[r2SCAN meta-GGA] Ca2PdAu [No. 225], +1% biaxial strain in the (110) plane (remark: without LO-TO splitting): highest zone-center phonon = 213 cm⁻¹
[PBEsol+SOC] CuNb2S5O [P1] (remark: doubtful: it includes the strain energy of another functional's geometry): energy of mixing from CuNb2O6 and CuNb2S6 in the P-1 structure = 29.26 meV/atom
[DFT (PBEsol)] Lu2NO [R-3m]: elastic Debye temperature = 455.3 K
[DFT-LDA] CsSnFBr2 [P21/m], at 6 GPa: volume = 23.9 Å³ per atom